Calculated properties

Compound; System; Method; Remark; Result
amorphous In-Ga oxide (In:Ga = 1:2); O atom (bonded to 3 In and 1 Ga at 1.95 to 2.24 Å), defect-free, quenched sample 3; HSE06 on r2SCAN geometries; "such values missed their lab check; a learned potential made the glass; the sign means little, as η is near 1"; quadrupole coupling C_Q of ¹⁷O -1.25 MHz
beta-gallium oxide; Al-Ca pair (Al_Ga–Ca_Ga), charge 0, spin 1/2, on the Ga site with 6 O at a mean 2.00 Å and the Ga site with 6 O at a mean 2.00 Å, about C1 symmetry, nucleus: Al with 6 O at 1.88 to 1.96 Å, part of the defect, 1.96 Å from the atom with the most spin; r2SCAN on HSE06 geometries; -; "quadrupole coupling eQVzz/h of ²⁷Al 2.48 MHz; net spin on the atom (in its Voronoi cell) -0.007 electrons"
a-SiC:H with 42 at.% H (modeled as Si40C44H60); reaction Si-Si + HBr → Si-Br + H-Si of one molecule with one Si-Si bond, one typical site, d(Si–Si) = 2.39 Å, attacked Si coordination 1 H + 2 C + 1 Si, leaving Si coordination 2 C + 2 Si, angles to the bond at the leaving atom 95°, 115°, 130°; r2SCAN+rVV10; "this method missed its lab check on reaction energies; the glass is a bond-switching model"; reaction energy (from the free gas and the empty glass, negative if favourable) 1.17 eV
surface step N2H4* + Br* → NH2NH* + HBr* on an Mo(321) slab carrying 6.3 preadsorbed Br atoms per nm²; A = 1.11 nm²; optB88-vdW//rev-vdW-DF2; "the same calculation in rev-vdW-DF2 missed its lab check on clean surfaces' barriers; the layer rearranges into a higher form than its reference, and a lower one may exist; it binds differently on the clean surface"; energy of the transition state less that on the clean surface, both relative to the gas 1.15 eV
scission of the Si–Si bond in the Si native oxide model cluster SiH(OSiH3)2-SiH3 by aqueous OH⁻; microsolvated by 3 extra waters, 1 mol/L etchant, associative route; r2SCAN-D4/SMD//B3LYP-D4; "this method missed its lab check; the change with temperature is unreliable"; log10 of the Eyring rate per bond in s⁻¹ (80 °C, 1 mol/L of etchant) 6.6
a free-standing (100) film of 5 cation layers cut from tetragonal (P42/nmc) Hf0.5Zr0.5O2; indexed on a 3.6 × 3.6 × 5.2 Å cell, Hf and Zr in alternate planes, bare; PBEsol on r2SCAN+rVV10 geometries; "not checked against measurements; it may have no barrier to the lower form; only metastable"; "surface energy (mean of both faces) 1.55 J/m²; energy relative to the bulk monoclinic (P21/c) phase 823.3 meV per cation; magnitude of the difference between its faces' vacuum levels 0.00 eV"
gas-phase dissociative ionization e⁻ + LaEt2(OH) → LaEt2⁺ + OH + 2 e⁻; -; r2SCAN-D4//ωB97X-D3(BJ); not checked against measurements; thermochemical threshold energy at 0 K 9.83 eV
eighth intermediate in the aqueous oxidation of the Ge-Si bond of Ge(OH)3-SiH3 (a cluster model of SiGe) by peracetic acid with HF; "3 further explicit waters, etchant at 1 mol/L, its parts already together, multistep oxidation; at this point: with the bond broken and nothing in its place"; B3LYP-D4/C-PCM; -; Ge-Si distance (bond to the leaving group) 4.226 Å
SiCl2SiCl3(ads) → SiCl3(ads) + SiCl2(ads) on mixed-terminated (Si/Ti) Ti5Si3(0001); -; rev-vdW-DF2; "not checked against measurements; the program warned about an electronic state"; reaction energy (each species adsorbed separately) -2.14 eV
the reaction Ir(EtCp)(chd)* → Ir(EtCp)* + chd* on Ir(211); chd: 1,3-cyclohexadiene; harmonic transition-state theory on optB88-vdW//rev-vdW-DF2; "the same calculation in rev-vdW-DF2 missed its lab check on barriers; an adsorbate's ring lies on the surface, and has nearly left its metal; no saddle was found on the path"; "log10 of the forward rate constant in s⁻¹ (200 °C) 6.5; log10 of the forward rate constant in s⁻¹ (300 °C) 7.9; log10 of the forward rate constant in s⁻¹ (400 °C) 8.9; log10 of the backward rate constant in s⁻¹ (300 °C, per site at unit coverages) -5.4"
bilayer of one GaSe-type AlSe layer on one polar α-In2Se3-type Ga2Se3 layer; 1×1 on 1×1 supercells, polar layer strained to fit, its dipole pointing away from the GaSe-type AlSe on its sixfold side; HSE06 on r2SCAN+rVV10 geometries; not checked against measurements; "valence band maximum relative to the vacuum above (at 0.29 of the way from Γ to K) -6.242 eV; share of the valence band maximum on layer 1 from the bottom 15 %; share of the valence band maximum on layer 2 from the bottom 85 %; conduction band minimum relative to the vacuum above (at M) -4.610 eV; share of the conduction band minimum on layer 1 from the bottom 98 %; share of the conduction band minimum on layer 2 from the bottom 2 %"
reaction 2 RuCl4(g) + 11 AlH(CH3)2(g) → Ru2Al3(s) + 8 AlH(CH3)Cl(g) + 3/2 H2(g) + 14 CH3(g); -; ωB97M-V with measured sublimation enthalpies and rev-vdW-DF2's formation energy of the solid; this method missed its lab check; reaction enthalpy at 298 K 4.69 eV
non-crystalline In–Ga–Zn oxide with [In]:[Ga]:[Zn] = 10:1:1; "O atom (bonded to 3 In and 1 Zn; 3.66 Å from the defect) at an O vacancy with one H 2.5 Å away (charge -1; as H on metal; the missing O was bonded to 2 In and 1 Ga; the metals nearest to the vacant site are In at 1.4 Å, Ga at 1.6 Å, In at 2.2 Å, In at 3.2 Å and In at 3.5 Å)"; HSE06 on r2SCAN geometries; "such values missed their lab check; a learned potential made the glass; metals trap two of the electrons, and in HSE06 such forms are almost never as stable as charge +1"; quadrupole coupling C_Q of ¹⁷O -4.71 MHz
α-quartz SiO2(0001) with 9.7 F per nm², after adsorption of 2.8 HF per nm²; removal of one surface atom as H2O(g), cell area 1.44 nm²; rev-vdW-DF2//r2SCAN+rVV10; "not checked against measurements; a rebuilt layer, which a real surface needn't reach; an upper bound"; removal energy (at the easiest site found, with any ligands taken from the surface) 0.66 eV
aqueous [Ni(C2H4NO2)3]⁻; "octahedral, triplet, ligand bound by 3 amine N and 3 carboxyl O; ligand, in any protonation state: glycinate"; ωB97M-V/SMD//B3LYP-D4 with no outer waters; -; "intrinsic atomic orbital charge on Ni 1.32 e; mean intrinsic atomic orbital charge per glycinate ligand -0.77 e; intrinsic atomic orbital charge on the most positive H 0.327 e; spin population on Ni 1.72"
[Ce(C6H12NO4)(H2O)4]²⁺(aq); "distorted dodecahedral, doublet, ligand bound by 2 alcohol OH, 1 amine N and 1 carboxyl O, protonated at coordinated alcohol O ×2; ligand, in any protonation state: bicinate"; B3LYP-D4/C-PCM with no outer waters; -; "O-H bond length of the most positive H 0.971 Å; zero-point energy 754.6 kJ/mol; coordination number of Ce 8"